First-principles data

| Crystal | Space group | System | Method | Remark | Result |
|---|---|---|---|---|---|
| S2 Sn1 | - | atomically thin sheet, bilayer, one layer rotated by 180°, S directly above S | HSEsol | - | calculated band-gap energy 2.22 eV |
| In1 N3 Sc2 | P3m1, No. 156 | - | PBEsol | doubtful | hole eff. mass (directional harmonic avg.) 0.670 mₑ |
| Se1 Te1 Zr1 | - | atomically thin sheet | PET-OMat-S (machine-learned potential) | doubtful: it includes the strain energy of another functional's geometry | formation energy from the elements -1.11 eV per atom |
| MnFeNi | I4mm | - | PET-OMat-S (machine-learned potential) | not the ground state | volume per atom 11.3 Å³/atom |